crystal	symmetry	functional	result
Dy$_{2}$OS$_{2}$	P2$_{1}$/c, monoclinic	DFT (r2SCAN)	electron polaron mass 5.1 m_e; hole polaron mass 1.6 m_e
BaSrPdO3	Imm2	DFT (r2SCAN)	electron polaron mass 1.2 m_e
HoSeF	Pnma, orthorhombic	DFT (r2SCAN)	electron polaron mass 4.9 m_e
TlYTe2	R-3m	r2SCAN+rVV10 and r2SCAN	electron polaron mass 1.0 m_e
ilmenite-type VCuO$_{3}$	R$\bar{3}$, rhombohedral	DFT (r2SCAN)	electron polaron mass 2.7 m_e
NbO$_{2}$I	Pnma, orthorhombic	r2SCAN+rVV10 and r2SCAN	electron polaron mass 1.1 m_e; hole Frohlich coupling 1.44; hole polaron binding 78 meV; hole polaron mass 1.4 m_e
BiAgSrS$_{3}$	P2$_{1}$/m, monoclinic	r2SCAN+rVV10 and r2SCAN	electron polaron mass 0.61 m_e
SnZr$_{3}$O$_{8}$	I$\bar{4}$2m, tetragonal	DFT (r2SCAN)	electron polaron mass 2.5 m_e; hole polaron mass 6.3 m_e
MgBaTe$_{2}$O$_{7}$	Ama2, orthorhombic	DFT (r2SCAN)	electron polaron mass 3.3 m_e
TiCaSrO$_{4}$	I4mm, tetragonal	DFT (r2SCAN)	electron polaron mass 2.0 m_e; hole polaron mass 5.5 m_e
CoAl3O6	R3	r2SCAN+U	electron polaron mass 15 m_e
Ca6TiO8	Fm-3m	DFT (r2SCAN)	electron polaron mass 7.1 m_e